Calculated properties

crystal  system  theory  remark  V-projected weight of the conduction-band edge [%]  conduction band edge spin splitting (minority minus majority) [eV]
Si3Ge (P-4m2) with V on 2.08% of the Si sites (7.5×10²⁰ cm⁻³)  ordered alloy, periodic array of neutral dopants, site beside 2 Si and 2 Ge, at the undoped r2SCAN lattice, site symmetry mm2, no spin-orbit coupling  HSE06 on r²SCAN geometries  not checked against measurements; another form is close in energy, and other methods may prefer it  1.8  0.000